Simulation summary

1. H_i in a-SnO₂, q = -1, H attached to an O that binds Sn at 2.05 Å and 2.25 Å, with the second-nearest O 1.97 Å from H: DFT-r2SCAN (remark: a learned potential made the glass; this method's wavenumbers just missed their lab check) O-H stretching mode frequency (harmonic) 3407 1/cm, R_O-H 0.982 Å, Bader charge on H 0.61 e